DFT results

Crystal  Space group  Functional  Result
orthorhombic TlCuThSe$_3$  No. 63  HSE06 with spin-orbit coupling  offset of the lowest direct bandgap above the fundamental bandgap (HSE06 hybrid functional with spin–orbit interaction) 0.10 eV; HSE06 band gap reduction due to spin-orbit coupling 0.05 eV
monoclinic SrLaVO$_4$  No. 5  r2SCAN+U  density 5.97 g/cm^3; decomposition energy (negative if stable) -19 meV per atom
rhombohedral Ba$_3$MnO$_4$  No. 167  r2SCAN+rVV10  volume 18.6 Å^3/atom
tetragonal GdFe$_4$Si$_4$  No. 129  DFT-r2SCAN  magnetic moment per atom 1.00 Bohr magnetons per atom
monoclinic PtAu$_2$Cl$_4$  No. 12  r2SCAN+D4  volume 24.1 Å^3/atom
monoclinic Fe$_2$OBr$_4$  No. 12  r2SCAN+U+rVV10  volume 28.9 Å^3/atom
zircon-type TmCrO$_4$  -  r2SCAN+U  density 6.24 g/cm^3; decomposition energy (negative if stable) -9 meV per atom
K2NiF4-type rubidium tetrafluorozincate  -  PET-MAD corrected by r2SCAN  mass-specific melting enthalpy Δh$_m$ 246 kJ/kg; magnitude of the volume change on melting 24.3 %